Compound	Space group	System	Functional	Remark	Result
ordered W0.5Mo0.5S2	Pm, No. 6	2D sheet, 2 layers	PBE+D3(BJ)	-	cleaving energy 0.56 J m-2
ordered W0.75Mo0.25Si2	Pmmm, No. 47	neutral vacant tungsten site (site 2 of 2), 24-atom cell, from the pure elements	r²SCAN	doubtful: it includes the strain energy of another functional's geometry	defect formation energy 3.56 eV